First-principles data

* Sr2ZrTiO6 (space group P4/mmm, tetragonal), on the lattice of Ba2ZrTiO6: TM median ħω of optical transitions 6.548 eV
* K2PdSe2 (space group Cmc2_1, orthorhombic), on the lattice of K2PdS2: HSE06 hybrid DFT (remark: doubtful) R at 589 nm 20.73 %, imaginary part of the refractive index at 589 nm 0.000